Y3Ag2Si4 [C2/m, no. 12]
functional: HSE12s+SOC
calculated band gap: 0.00 eV

2H-VSe2, freestanding sheet, 1L nanosheet
functional: r²SCAN+D3(BJ)-ATM
calculated band gap: 0.65 eV

YAu2Al2 [I4/mmm], (100) surface, 4.1 Å film
functional: HSE06
calculated band gap: 0.00 eV

Ni4Al [I4/m], (001) surface, 7.1 Å film
functional: HSE06
calculated band gap: 0.00 eV

MnPd2Ga(100) surface [I4/mmm, no. 139], film thickness 4.0 Å
functional: HSE06
calculated band gap: 0.00 eV

ZrNbO4(110) surface [I41md, no. 109], film thickness 7.2 Å
functional: r2SCAN
calculated band gap: 0.00 eV

Pb4Cd3S3Se4 [Cm, no. 8]
functional: HSE06
calculated band gap: 0.87 eV

Y2Ti2O5S2(101) surface [I4/mmm, no. 139], film thickness 11.1 Å
functional: HSE06
calculated band gap: 2.13 eV
expt.: bulk Y2Ti2O5S2 (I4/mmm): band gap = 1.9 eV

NaLiZnO2 [C2/m, no. 12]
functional: LDA
calculated band gap: 1.76 eV

Ca3Sc2HfAs6(010) surface [C2/m, no. 12], film thickness 11.8 Å
functional: HISS
calculated band gap: 1.16 eV

PdAl [P213], (110) surface, 10.3 Å film
functional: r2SCAN
calculated band gap: 0.00 eV

ZrPo [P63/mmc, no. 194]
functional: HSE06
calculated band gap: 0.00 eV

RhPt2In4 [C2/m]
functional: HSE06
calculated band gap: 0.00 eV

Ni3Sn2Sb2(010) surface [Cm, no. 8], film thickness 10.1 Å
functional: HSE06
calculated band gap: 0.00 eV

Rb2CrCl4 [I4/mmm, no. 139]
functional: r²SCAN-L
calculated band gap: 0.00 eV

TaNb2Ru3GeSi2 [Amm2, no. 38]
functional: HSE06
calculated band gap: 0.00 eV